Crystal & System & Functional & Remark & ¹⁷O NMR quadrupolar coupling parameter C_Q [MHz] & η (EFG) \\
\hline
amorphous In-Ga-Zn oxide (In:Ga:Zn = 2:1:3) & O atom (bonded to 3 In and 1 Zn; 2.45 Å from the defect) at an O vacancy holding one H (charge -1; as H on metal; the missing O was bonded to 1 In and 2 Zn; nearest metals Zn at 1.9 Å, Zn at 2.2 Å, In at 2.4 Å, In at 2.8 Å and Zn at 3.1 Å) & DFT-r2SCAN & such values missed their lab check; a learned potential made the glass; it may ionize in a larger cell; metals trap two of the electrons, and in HSE06 such forms are almost never as stable as charge +1 & 2.95 & 0.59 \\